When an isolated Cl adatom on a 1T-HfS$_2$ monolayer is calculated with transition-state theory on PBEsol (remark: the same calculation in r2SCAN+rVV10 missed its lab check on barriers; the prefactor is assumed, and may be tenfold off), the surface-diffusion hop rate per path, lowest-barrier direction, 25 °C is 2.2e+06 s⁻¹, the surface-diffusion hop rate per path, lowest-barrier direction, 100 °C is 5.4e+07 s⁻¹, the surface-diffusion hop rate per path, lowest-barrier direction, 250 °C is 2.3e+09 s⁻¹ and the surface-diffusion hop rate per path, lowest-barrier direction, 400 °C is 1.9e+10 s⁻¹. When the gas-phase ligand-exchange TS for CrO$_2$Cl$_2$ + SiH$_2$Cl$_2$ → CrH(O)$_2$Cl + SiHCl$_3$ (along the singlet reaction coordinate) is calculated with ωB97X-D3(BJ), the interatomic distance R(Si-Cl) of the incipient bond is 2.33 Å and the Mayer bond order (MBO) of the Si–Cl bond being formed is 0.62. When Si$_{\mathrm{Al}}$-Ti$_{\mathrm{Al}}$ in AlN (aluminum nitride) (charge 0, spin 1, about C1 symmetry, nucleus: Al with 4 N at 1.83 to 1.90 Å, 3.16 Å from the atom with the most spin) is calculated with HSE06, the ²⁷Al quadrupolar coupling constant is -4.21 MHz, the electric field gradient asymmetry parameter is 0.50, the ∫(ρ↑ − ρ↓) dV over the atom's Voronoi cell is 0.009 electrons, the l = 0 projected spin population in the atom's PAW sphere is 0.002 electrons, the integrated p spin density inside the atomic PAW sphere is 0.003 electrons and the d-projected spin magnetization within the atom's PAW sphere is 0.001 electrons. When Na$_{\mathrm{i}}$ in Ta$_4$N$_3$ (tantalum nitride) (I4/mmm, no. 139) (vacancy-ordered rock-salt structure) is calculated with optB86b-vdW on r²SCAN geometries (remark: not checked against measurements), the E$_{sol}$(Na) vs. bulk Na is 8.49 eV. We ran HSE06 on Mg on B's site next to interstitial H in BN (F-43m) (charge +1, spin 1/2, about Cs symmetry, nucleus: N with 4 B at 1.55 to 1.57 Å, 2.36 Å from the atom with the most spin) (remark: probably depends on the cell's size) and found that its ¹⁴N principal hyperfine coupling constant (smallest in magnitude) is 0.04 MHz, its nitrogen-14 hyperfine interaction tensor eigenvalue with the middle absolute value is -0.05 MHz, its A(¹⁴N) principal value (largest in magnitude) is 11.6 MHz and its part of the ¹⁴N hyperfine constant a$_{iso}$ due to core-electron spin polarization is -3.81 MHz. When C$_{\mathrm{O}}$-Na$_{\mathrm{i}}$ in α-quartz SiO$_2$ (P3$_2$21, no. 154) (charge 0, spin 1/2, about C1 symmetry, nucleus: O with 2 Si at 1.61 to 1.62 Å, 2.79 Å from the atom with the most spin) is calculated with HSE06, the isotropic part of the ¹⁷O hyperfine tensor is -4.06 MHz, the anisotropic ¹⁷O hyperfine coupling constant b (A∥ = a + 2b) is -4.94 MHz, the oxygen-17 quadrupole coupling constant (QCC) is -5.26 MHz, the electric field gradient asymmetry parameter is 0.26, the ∫(ρ↑ − ρ↓) dV over the atom's Voronoi cell is 0.027 electrons and the l = 0 projected spin population in the atom's PAW sphere is 0.001 electrons. We ran r2SCAN on an O atom (bonded to 4 Zn; 3.99 Å from the defect) at an O vacancy (charge +2; the missing O was bonded to 2 Ga and 1 Zn; nearest metals Ga at 1.9 Å, Zn at 2.2 Å, Zn at 3.3 Å, Zn at 3.5 Å and Zn at 3.5 Å) in amorphous gallium zinc oxide with an atomic Ga:Zn ratio of 1:5 (remark: such values missed their lab check; a learned potential made the glass; includes a lasting rearrangement of the glass) and found that its ¹⁷O C_Q is 2.88 MHz and its quadrupolar asymmetry parameter η$_Q$ is 0.48. When the band of the Hf-Cl stretch of Cl bonded to Hf (mixed with the Zn-S stretch of SH bonded to Hf and Zn; one mode per cell) at the reacting site after the step S-H* + HfCl4 → S-HfCl3* + HCl on ZB ZnS(110) at a coverage of 1 H$_2$S per top-layer Zn (2/3 as H$_2$S*, 1/3 as SH* + H*) (in-plane cell area of 1.2 nm²) is calculated with rev-vdW-DF2 (remark: not checked against measurements; the product may have lower forms), the IR intensity per cell with the field normal to the surface is 1.5 km/mol. When an ordered monolayer of the thiol C12H26S (R-SH → RS* + ½ H2, R = dodecyl) on bare RuAl(110) (3.99 molecules per nm², 1 per cell) is calculated with rev-vdW-DF2 (remark: r2SCAN+rVV10's magnetism here may be an artefact), the N$_{gauche}$ in the tails is 0 per cell, the number of adsorbate–surface bonds averaged over the molecules is 2 per molecule and the mean molecule–substrate sulfur–ruthenium bond distance is 2.33 Å. We ran r²SCAN+rVV10 on Hf$_{\mathrm{Zn}}$ in MgZnSe$_2$ (magnesium zinc selenide) (P$\bar{4}$m2, no. 115) (alloy with an ordered atomic arrangement) and found that its Bader charge on Hf for defect charge state q = +2 is 2.07 e, its Bader charge on Hf for defect charge state q = +1 is 1.78 e and its Bader charge on Hf for defect charge state q = 0 is 1.91 e. When the reaction HfBr* + H* → Hf* + HBr* on Hf/N-terminated HfN(100) is calculated with RPBE//rev-vdW-DF2 (remark: freeing the products takes more than this barrier; probably too high; only an estimate, as no saddle converged; a reactant or product has no intact minimum), the ΔE‡ from the separately adsorbed reactants is 3.13 eV. When an O atom (bonded to Ga and As of the surface) of adsorbed atomic O on bare GaAs(110) (coverage 0.74 per nm²) is calculated with r²SCAN+rVV10 (remark: a bond of the surface opens), the length of the O-Ga bond to the substrate is 1.80 Å, the length of the O-As bond to the substrate is 1.80 Å and the height h above the top non-H atom of the adsorbate-free slab is 0.4 Å. When Pd$_{\mathrm{Sn}}$ in rutile SnO$_2$ (P4$_2$/mnm, no. 136) (charge +1, spin 1/2, about C2v symmetry, nucleus: Sn with 6 O at 2.06 to 2.07 Å, 3.71 Å from the atom with the most spin, mean of 2 alike) is calculated with HSE06 (remark: the isotropic part lacks core polarization), the isotropic component of the tin-119 hyperfine tensor is 3.86 MHz and the anisotropic ¹¹⁹Sn hyperfine coupling constant b (A∥ = a + 2b) is -0.49 MHz. When Si–N bond scission by aqueous HF/HCl in the SiN_x model cluster Si(NH$_2$)F$_2$-N(SiH$_3$)$_2$ (3 more waters included explicitly, 1 mol dm⁻³ etchant with its components already associated, proceeds associatively) is calculated with ωB97M-V/SMD//B3LYP-D4 (remark: this method missed its lab check), the reactant complex (RC) electronic energy relative to infinitely separated reactants is -50.8 kJ mol⁻¹, the TS1 electronic energy relative to infinitely separated reactants (Si-F bond forming, H transferring) is -55.0 kJ mol⁻¹, the electronic energy ΔE of the first intermediate (an adduct) with the separated reactants as zero is -121.5 kJ mol⁻¹, the electronic energy of the second transition state relative to the separated reactants, Si-O forms and H transfer is -112.0 kJ mol⁻¹, the electronic energy of the second reaction intermediate (adduct) measured from the reactants at infinite separation is -126.7 kJ mol⁻¹ and the electronic energy of TS3 (H transfer) relative to the separated reactants is -118.9 kJ mol⁻¹. We ran PBEsol on the band of the bend of OH bonded to two Hf (the higher in wavenumber of 2 such; 2 modes per cell) at the reacting site before the step O-H* + MoOCl4 → O-MoOCl3* + HCl on hydroxylated monoclinic HfO2(-111), with 2.3 terminal OH and 2.3 bridging OH per nm² (1.3 nm² cell) (remark: such values missed their lab check in r2SCAN+rVV10; other bonds also changed, which the equation doesn't show) and found that its intensity-weighted mean harmonic frequency is 1139 cm⁻¹. When an ordered monolayer of the phosphonic acid C11H26NO3P (R-PO(OH)2 → RPO3H* + H*, R = 11-aminoundecyl, H* on a surface anion) on uncoated wurtzite-phase ZnO (10$\bar{1}$0) is calculated with r²SCAN+rVV10 on rev-vdW-DF2 geometries (remark: not checked against measurements; a small difference, which magnifies errors; at one density or more, protons moved, so the layer isn't quite the equation's product), the reaction energy ΔE$_r$ per molecule inserted into the monolayer (from 2.39 to 2.98 molecules/nm², negative if downhill) is -4.3 eV. When Cl$_{\mathrm{C}}$-V$_{\mathrm{Si}}$ in 4H-SiC (ground-state configuration in each charge state) is calculated with HSE06 (remark: the spin is unsure; its two charges lie on unlike sites or axes; not checked against measurements), the (+1/0) CTL above the VBM is 1.53 eV, the pressure coefficient of the (+1/0) charge transition level with respect to the valence band edge is 1 meV/GPa and the d[E$_C$ − ε(+1/0)]/dP is 1 meV/GPa. When AbC BaC-stacked SnSSe on ZrSe$_2$, with SnSSe ordered S-Sn-Se from the bottom (stacking sequence read from the bottom up, capital letters denote anions, lattice-matched by strain) is calculated with LDA (remark: not checked against measurements; rough, as the gap is nearly or fully closed), the VBM energy with the top-side vacuum level set to zero is -5.518 eV and the E$_{CBM}$ w.r.t. the vacuum above the top surface is -5.431 eV. We ran rev-vdW-DF2 on an ordered monolayer of the silanetriol C6H8O3Si (O-H* + R-Si(OH)3 → O-Si(OH)2R* + H2O, R = phenyl) on hydroxylated monoclinic ZrO$_2$ ($\bar{1}$11) with a bridging OH coverage of 4.5 per nm² (coverage 2.25 molecules nm⁻², 1 per surface cell) (remark: not checked against measurements; the silanes aren't cross-linked; protons moved, so the layer isn't quite the equation's product; includes a rearrangement of the surface) and found that its monolayer formation energy per molecule from the uncoated substrate and the vapor (negative values favorable) is -1.76 eV and its ΔE$_{rxn}$ per unit area (vs uncoated surface + gas, negative if exothermic) is -4.0 eV/nm². When the solution-phase equilibrium C$_6$H$_6$O$_3$ + [Hf(OH)$_2$(H$_2$O)$_6$]²⁺ ⇌ [Hf(C$_6$H$_5$O$_3$)(OH)(H$_2$O)$_4$]²⁺ + 3 H$_2$O (solvent: water) (ligand, in any protonation state: maltolate) is calculated with ωB97M-V/SMD//B3LYP-D4 with no outer waters (remark: not checked against measurements, and ωB97M-V/SMD's mean absolute error on binding constants is 9.3 log units), the decimal logarithm of the equilibrium constant K at 25 °C is 11.7 and the standard molar Gibbs energy of reaction at 25 °C is -66.5 kJ mol⁻¹. When the reaction Rh(acac)(cod)* → Rh(cyclo[CCH2CH2CHCHCH2CH2CH])(acac)* + H* on Rh(211) precovered with 7.3 CO per nm² (1.78 nm² cell, acac: acetylacetonate, cod: 1,5-cyclooctadiene) is calculated with rev-vdW-DF2, the TS C···H distance (bond cleavage) is 1.53 Å, the absolute value of the transition-state imaginary frequency, frozen slab is 742 cm⁻¹, the Q$_{ads}$^TS (Bader, net) is 0.23 e and the ZPVE correction to the forward barrier height is -0.17 eV. We ran r²SCAN on HSE06 geometries on Mn$_{\mathrm{Hf}}$ in HfZrO$_4$ (hafnium zirconium oxide) (Pc, no. 7) (polar orthorhombic phase, Hf and Zr in alternate (001) planes, charge -2, spin 5/2, about C1 symmetry, nucleus: Mn with 6 O at 2.09 to 2.34 Å, part of the defect and with the most spin) (remark: not checked against measurements; the sign means little, as η is near 1) and found that its ⁵⁵Mn NQCC (eQV_zz/h) is -24.4 MHz. We ran r2SCAN on an O atom (bonded to 2 Ga and 1 Zn; 3.18 Å from the defect) at an O vacancy (charge 0; the missing O was bonded to 1 Ga and 3 Zn; nearest metals Zn at 1.4 Å, Zn at 1.8 Å, Zn at 2.1 Å, Ga at 2.2 Å and Ga at 3.5 Å) in amorphous gallium zinc oxide with an atomic Ga:Zn ratio of 1:1 (remark: such values missed their lab check; a learned potential made the glass) and found that its ¹⁷O C_Q is 5.11 MHz and its quadrupolar asymmetry parameter η$_Q$ is 0.48. When the reaction SiCl4* → SiCl3* + Cl* on Co/Si-terminated CoSi(100) precovered with 1.9 (EtCp) per nm² (1.56 nm² cell) is calculated with harmonic transition-state theory on optB88-vdW//rev-vdW-DF2 (remark: the same calculation in rev-vdW-DF2 missed its lab check on clean surfaces' barriers; any barrier to entering the layer is left out; DFT didn't follow the whole path; may be too fast, as any rise to the separated fragments isn't counted), the log10 of the reactive sticking coefficient at 300 °C, neglecting site blocking by the layer is -1.2. We ran RPBE on r²SCAN geometries on Si on N's site in Nb4N3 (I4/mmm) (the lowest of the inequivalent sites) (remark: not checked against measurements) and found that its E$_{sol}$(Si) vs. bulk Si and N$_2$ is 4.58 eV. We ran RPBE at r²SCAN's lattice on Li$_{\mathrm{Zn}}$-V$_{\mathrm{Se}}$ in ZnSe (zinc selenide) (charge +1, C3v symmetry, local vibrational mode: the only one, 2-fold degenerate) (remark: the structure may be metastable in r2SCAN) and found that its harmonic vibrational frequency (64-site supercell, single k-point) is 438 cm⁻¹. When C$_{\mathrm{Si}}$-Ti$_{\mathrm{Si}}$ in beta-Si$_3$N$_4$ (net magnetization 1 μB (q = -1), 0 μB (q = -2), metastable geometry for q = -2) is calculated with DD-r²SCAN + one-dimensional multiphonon theory with HSE06 coupling (remark: it has rearranged away from the named sites; a lower electronic state was found; one vibration describes it poorly; from an extrapolated curve; such values missed their lab check badly, and real capture can be far faster), the electron capture cross-section σ$_n$ at 300 K via direct multiphonon emission, defect charge q = -1 before capture is 1.1e-17 cm². We ran r²SCAN+rVV10 on a surface Ga atom (bonded to H and 3 O; 0.1 Å above the adsorbate-free surface's top heavy atom) beside reacted H2 (split into H (on Ga) and H (on O)) on clean β-Ga$_2$O$_3$(010) surface (adsorbate coverage of 0.73 per nm²) (remark: the surface is metastable, as it has a lower form; other products may be lower) and found that its Ga-H bond distance is 1.56 Å, its smallest bond length d(Ga–O) is 1.79 Å and its longest Ga-O bond distance is 1.94 Å. We ran r²SCAN+rVV10 on (Zn, Zr) co-doped layered hexagonal AlN with 16.7% Zn and 16.7% Zr on the cation sites, layers held flat (epitaxially strained to the (0001) plane of the wurtzite phase at 0% biaxial strain, single Al$_{32}$Zn$_8$Zr$_8$N$_{48}$ SQS) and found that its effective coordination number of Al is 3.4, its mean bond distance of Al to its bonded neighbours is 1.840 Å, its effective coordination number of Zn is 3.3, its mean bond distance of Zn to its bonded neighbours is 1.940 Å, its effective coordination number of Zr is 4.1 and its mean bond distance of Zr to its bonded neighbours is 2.042 Å. We ran RPBE//rev-vdW-DF2 on the surface reaction CH$_3$CH$_2$OH* → CH$_3$CHOH* + H* over Ru(0001) at a Me-amd coverage of 3.1 per nm² (1.59 nm² cell, Me-amd: N,N'-dimethylacetamidinate) and found that its E$_a$,rev (from separately adsorbed products) is 0.54 eV and its transition-state level on the energy profile, with the gas-phase reactant as zero is 2.43 eV. When an O atom (bonded to 1 In and 3 Zn; 3.31 Å from the defect) at an O vacancy (charge 0; the missing O was bonded to 1 In, 1 Ga and 1 Zn; nearest metals Ga at 1.7 Å, Zn at 1.7 Å, In at 2.2 Å, In at 3.0 Å and Zn at 3.3 Å) in amorphous mixed oxide of indium, gallium and zinc in the atomic proportions 2:1:3 is calculated with r2SCAN (remark: not checked against measurements; a learned potential made the glass; with the core hole its sign may differ), the initial-state O 1s core-level binding energy shift relative to the O average in the defect-free film is 0.08 eV and the initial-state contribution to the O 1s binding energy shift, referenced to the same atom with no defect present is -0.09 eV. When the H2C2O4-mediated scission of the Ta–O bond of the Ta$_2$O$_5$ cluster model TaO(OH)$_2$-OTaO(OH)$_2$ in water (pathway with the entering group first bound to the metal, at 1 M etchant with 3 more explicit waters) is calculated with r²SCAN-D4/SMD//B3LYP-D4 (remark: this method missed its lab check; includes the metal's uptake of water; the metal may hold too few waters; forms with a further bridge, which can be much lower, were left out), the ΔG$_{RC}$ relative to isolated reactants (T = 25 °C) is -84.5 kJ mol⁻¹, the ΔG$_{TS1}$ relative to the sum of the isolated reactants (Ta–O bond making, T = 25 °C) is -81.5 kJ mol⁻¹, the ΔG(INT1) at 25 °C relative to separated reactants (scissile bond intact, incoming non-water ligand coordinated to the metal) is -112.6 kJ mol⁻¹, the G(TS2) − ΣG(isolated reactants) for the Ta–O bond-forming step at 25 °C is -77.1 kJ mol⁻¹, the Gibbs free energy change at 25 °C from the separated reactants to the second intermediate, with the bond intact and a new non-water ligand on the metal center is -149.1 kJ mol⁻¹ and the Gibbs free energy of TS3 (2 H transfers) relative to the separated reactants at 25 °C is -95.7 kJ mol⁻¹.